DFT results

Q: What does PET-MAD-S 1.6 (machine-learned potential) give for LuAgNb4O12 [P-1]?
A: The polycrystalline shear modulus in the Voigt-Reuss-Hill approximation is 20.38 GPa, the Hill Young's modulus EH is 54.70 GPa, the Poisson's ratio (Voigt–Reuss–Hill average) is 0.342, the vL (polycrystal) is 4.341 km/s, the isotropic aggregate VS is 2.125 km/s and the ΘD (elastic) is 274.7 K.

Task: estimate the PBE result for rhombohedral ScInGa₂O₆ [#146] (remark: doubtful: it includes the strain energy of another functional's geometry).
Answer: ΔHf -2.1 eV atom⁻¹

Task: estimate the PBE result for a nanosheet of In₂SeS.
Answer: lowest zone-center optical phonon frequency (negative if imaginary) 39.17 cm⁻¹

Task: estimate the GFN1-xTB (tight binding) result for CSi3 [P3m1] (at 1.5 GPa).
Answer: atomic volume 17 Å³ per atom

Task: estimate the PBE result for L12 PtNi₃ (constrained to the PtCu₃ lattice).
Answer: spin polarization near EF -75.30 %, largest local magnetic moment (spin contribution) 0.758 Bohr magnetons, ħω_p (directional average) 6.200 eV and directionally averaged resistivity–mean free path product 5.149 10⁻¹⁶ Ω m²

Task: estimate the r2SCAN result for W3C [Pnma].
Answer: longest center-to-vertex distance in the W coordination polyhedron 2.233 Å

Task: estimate the PBEsol result for trigonal InAl₂P₃ [#156] (under an applied pressure of 2 GPa).
Answer: computed VBM–CBM gap 1.1 eV

Q: What does PBE give for gahnite (zinc aluminate)?
A: The lowest zone-center optical phonon frequency (negative if imaginary) is 183.9 cm⁻¹, the average high-frequency dielectric constant is 3.455, the long-wavelength refractive index n∞ averaged over polarisation directions is 1.859 and the ne − no is 0.000.
As measured, it has a refractive index of 1.82 (gahnite, at 589 nm, natural mineral).